First-principles data

TiSc2GeN2 (space group P63/mmc) by r2SCAN meta-GGA -> density ρ 5.02 g/cm^3, energy relative to the most stable decomposition products 77 meV atom⁻¹, cohesive energy (E_coh) 5.97 eV per atom, D(E_F) 0.29 per eV per atom
gadolinium nickel phosphide (Gd2NiP2) (space group P63/mmc) by r2SCAN meta-GGA -> density ρ 7.36 g/cm^3, energy relative to the most stable decomposition products 21 meV atom⁻¹, cohesive energy (E_coh) 5.37 eV per atom, D(E_F) 0.29 per eV per atom
bismuth indium selenide (Bi2In2Se5) (space group P-3m1) by r2SCAN+rVV10 -> density ρ 7.09 g/cm^3, energy relative to the most stable decomposition products 59 meV atom⁻¹, cohesive energy (E_coh) 3.14 eV per atom, D(E_F) 0.16 per eV per atom
Zr4Co2In5 intermetallic (space group P2/m) by DFT (PBEsol) -> density ρ 8.11 g/cm^3, energy relative to the most stable decomposition products -22 meV atom⁻¹, D(E_F) 0.51 per eV per atom
Rb2Sn2O3 (space group R-3m) by r2SCAN+rVV10 -> density ρ 4.78 g/cm^3, energy relative to the most stable decomposition products -53 meV atom⁻¹, cohesive energy (E_coh) 4.07 eV per atom
scandium tantalum nitride (Sc3TaN4) (space group R-3m) by r2SCAN meta-GGA -> density ρ 6.97 g/cm^3, energy relative to the most stable decomposition products 69 meV atom⁻¹, cohesive energy (E_coh) 6.86 eV per atom, D(E_F) 0.20 per eV per atom
Ga8BiAs7 (space group F-43m) by r2SCAN meta-GGA -> density ρ 5.63 g/cm^3, energy relative to the most stable decomposition products 37 meV atom⁻¹, cohesive energy (E_coh) 3.18 eV per atom
ThAl4Si2 (space group Cmmm) by r2SCAN meta-GGA -> density ρ 5.27 g/cm^3, energy relative to the most stable decomposition products 36 meV atom⁻¹, cohesive energy (E_coh) 4.47 eV per atom, D(E_F) 0.39 per eV per atom